Computed values

Q: What does LAK give for NiSi (Pmmn) (remark: doubtful: it includes the strain energy of another functional's geometry)?
A: The ΔE (vs. Pnma phase) is 23.29 meV per atom.

Q: What does GGA-PBE give for zb-AsMn (remark: doubtful: it includes the strain energy of another functional's geometry)?
A: The ΔE (vs. Pnma phase) is 456.2 meV per atom.